formula & symmetry & method & maximum local magnetic moment [μ_B] & spontaneous magnetization [T] & magnitude of the spin polarization at the Fermi level [%] & energy of the lowest non-ferromagnetic order relative to the ferromagnetic state [meV per magnetic atom] \\
\hline
GdCu5 & P6/mmm & PBE & 6.95 & 0.00 & 0.0 & -2 \\